Q: What does RPBE//rev-vdW-DF2 give for the reaction Hf(CH3O)(MeCp)2(CH3)* → Hf(cyclo[C(CH2)CHCHCHCH])(CH3O)(MeCp)(CH3)* + H* on Hf/N-terminated HfN(100)?
A: The ETS relative to the gas-phase reactant is 1.71 eV.

Q: What does r2SCAN+rVV10 give for the reaction SiHCl2* → SiCl2* + H* (decomposition of an adsorbed fragment; the group's H moves to a surface Ge atom that is two bonds from its site, and its Si atom bonds to a surface Ge atom that is two bonds from its site) at the two atoms of one dimer (Ge-SiHCl2 and Ge-H) on otherwise clean germanium (001)-(2×1) surface (2.56 nm² slab cell) (remark: a state with two lone dangling bonds may have a lower, spin-polarized form)?
A: The d(H-Ge) of the new bond, product is 1.54 Å and the d(Si-Ge) of the new bond, product is 2.46 Å.